Calculated properties

m-HfO₂(010) between Pt(111) electrodes, H on O's site (1.7 Å into the monoclinic HfO2(010) from the electrode's outer plane; nearest its centre are H at 0.0 Å, Pt at 1.6 Å and Hf at 2.3 Å) in a stack by PBEsol on r2SCAN geometries (remark: atoms' shifts narrowly missed their lab check; one small model of the interface) => initial-state O 1s binding-energy shift caused by the defect (one atom 3.0 Å from the defect's centre) 0.26 eV, initial-state Hf 4f binding-energy shift caused by the defect (one atom 3.0 Å from the defect's centre) 0.10 eV, initial-state Pt 4f binding-energy shift caused by the defect (one atom 3.2 Å from the defect's centre) 0.05 eV, initial-state O 1s binding-energy shift caused by the defect (mean over 2 atoms 3.3 Å from the defect's centre) 0.12 eV, initial-state Pt 4f binding-energy shift caused by the defect (one atom 3.4 Å from the defect's centre, the lower in value of 2 sorts there) 0.00 eV, initial-state Pt 4f binding-energy shift caused by the defect (one atom 3.4 Å from the defect's centre, the higher in value of 2 sorts there) 0.12 eV
amorphous Al₂O₃ film on a monolayer of MoS₂, O dangling bond (backed by two Al) with F in place of the O (charge 0; 2.0 Å into the amorphous Al2O3 from the interface; nearest its centre are F at 0.0 Å, Al at 1.8 Å and Al at 2.0 Å) in a stack by PBEsol on HSE06+D3(BJ) geometries (remark: atoms' shifts narrowly missed their lab check; one small model of the interface) => initial-state O 1s binding-energy shift caused by the defect (one atom 3.5 Å from the defect's centre) 0.00 eV, initial-state O 1s binding-energy shift caused by the defect (one atom 3.6 Å from the defect's centre) 0.07 eV, initial-state S 2p binding-energy shift caused by the defect (one atom 3.7 Å from the defect's centre) -0.09 eV, initial-state Al 2p binding-energy shift caused by the defect (one atom 3.8 Å from the defect's centre) 0.00 eV
monoclinic HfO2(001) on amorphous SiO2, O vacancy with 2 Al in place of 2 Hf beside it (charge +2; 1.2 Å into the monoclinic HfO2 from the interface; nearest its centre are O at 2.2 Å, O at 2.2 Å and O at 2.3 Å) in a stack by PBEsol on HSE06 geometries (remark: atoms' shifts narrowly missed their lab check; one small model of the interface; atoms move off their sites) => initial-state O 1s binding-energy shift caused by the defect (one atom 3.4 Å from the defect's centre, the highest in value of 4 sorts there) 0.79 eV, initial-state Hf 4f binding-energy shift caused by the defect (one atom 3.6 Å from the defect's centre) 0.78 eV, initial-state O 1s binding-energy shift caused by the defect (one atom 3.7 Å from the defect's centre, the lower in value of 2 sorts there) 0.55 eV, initial-state O 1s binding-energy shift caused by the defect (one atom 3.7 Å from the defect's centre, the higher in value of 2 sorts there) 0.76 eV, initial-state O 1s binding-energy shift caused by the defect (one atom 4.2 Å from the defect's centre, the lower in value of 2 sorts there) 0.73 eV, initial-state O 1s binding-energy shift caused by the defect (one atom 4.2 Å from the defect's centre, the higher in value of 2 sorts there) 1.09 eV
Al₀.₂₅Ga₀.₇₅N(0001) with an overlayer of Al₂O₃, interstitial H (charge +1; 4.9 Å into the amorphous Al2O3 from the interface at the N face (000-1) of Al0.25Ga0.75N; nearest its centre are H at 0.0 Å, O at 1.0 Å and O at 1.6 Å) in a stack by PBEsol on HSE06 geometries (remark: atoms' shifts narrowly missed their lab check; one small model of the interface; the glass has partly ordered) => initial-state O 1s binding-energy shift caused by the defect (one atom 2.6 Å from the defect's centre) 0.37 eV, initial-state O 1s binding-energy shift caused by the defect (one atom 2.7 Å from the defect's centre, the lower in value of 2 sorts there) 0.37 eV, initial-state O 1s binding-energy shift caused by the defect (one atom 2.7 Å from the defect's centre, the higher in value of 2 sorts there) 0.60 eV, initial-state O 1s binding-energy shift caused by the defect (one atom 2.9 Å from the defect's centre, the lower in value of 2 sorts there) 0.35 eV, initial-state O 1s binding-energy shift caused by the defect (one atom 2.9 Å from the defect's centre, the higher in value of 2 sorts there) 0.43 eV, initial-state Al 2p binding-energy shift caused by the defect (one atom 3.0 Å from the defect's centre) 0.49 eV